DFT results

Ir(acac)(CO)2* → Ir(CO)2* + acac* (acac = acetylacetonate) on Ir(211) with a preadsorbed CH3 layer of 6.6 per nm², 1.82 nm² cell, acac: acetylacetonate by rev-vdW-DF2 => Ir-O separation at the saddle point for the dissociating bond 2.54 Å, magnitude of the TS imaginary frequency with the slab atoms held fixed 83 cm⁻¹, net atomic Bader charges summed over the adsorbate in the transition state -0.44 e, ΔE_ZPE‡ for the forward reaction -0.02 eV